First-principles data

Task: estimate the DFT (PBEsol) result for the (10-10) surface of CaCdPb [P-62m] (20.0 Å film).
Answer: density of states within about 0.2 eV of the Fermi energy 0.306 states/eV per atom

Task: estimate the DFT (PBE) result for a (0001) film of Co (approximately 10 Å thick, with Ni on the outermost Co sites).
Answer: density of states within about 0.2 eV of the Fermi energy 1.208 states/eV per atom, spin polarisation near the Fermi level -74.34 % and largest local spin magnetic moment μ_spin 1.658 μ_B

Task: estimate the PBE+D3(BJ) result for the (010) monoclinic B3N2P surface [Cm, no. 8] (8.0 Å thick film).
Answer: density of states within about 0.2 eV of the Fermi energy 0.066 states/eV per atom

Task: estimate the DFT (PBE) result for the (010) monoclinic Sn3Te2 surface [P21/m, no. 11] (8.1 Å thick film) (remark: doubtful).
Answer: density of states within about 0.2 eV of the Fermi energy 0.302 states/eV per atom

Q: What does DFT (PBEsol) give for the (100) tetragonal NbGeSb surface [P4/nmm, no. 129] (7.4 Å thick film)?
A: The density of states within about 0.2 eV of the Fermi energy is 0.803 states/eV per atom.

Q: What does DFT (PBEsol) give for tetragonal RuNiAgAl2 [I4mm, no. 107]?
A: The density of states within about 0.2 eV of the Fermi energy is 0.382 states/eV per atom, the Hill shear modulus is 82.83 GPa, the Hill Young's modulus E_H is 213.0 GPa, the elastic stiffness constant C11 is 264.7 GPa, the elastic stiffness constant C12 is 121.6 GPa and the elastic stiffness constant C13 is 126.4 GPa.

Task: estimate the DFT-LDA result for monoclinic HfTiSe2Te2 [P2/m, no. 10].
Answer: density of states within about 0.2 eV of the Fermi energy 0.304 states/eV per atom

Q: What does DFT (PBE) give for the (100) monoclinic CoAl6 surface [C2/m, no. 12] (12.9 Å thick film)?
A: The density of states within about 0.2 eV of the Fermi energy is 0.389 states/eV per atom.

Q: What does r2SCAN meta-GGA give for a (110) film of ScRu (about 9 Å thick)?
A: The density of states within about 0.2 eV of the Fermi energy is 0.807 states/eV per atom.

Task: estimate the DFT (PBEsol) result for a (001) film of Al (slab thickness of about 10 Å).
Answer: density of states within about 0.2 eV of the Fermi energy 0.477 states/eV per atom

Q: What does r2SCAN meta-GGA give for the (11-20) rhombohedral Ti3HfCN3 surface [R3m, no. 160] (6.2 Å thick film)?
A: The density of states within about 0.2 eV of the Fermi energy is 0.510 states/eV per atom.

Task: estimate the DFT-LDA result for HfZrSi2 [Pmc21].
Answer: density of states within about 0.2 eV of the Fermi energy 0.239 states/eV per atom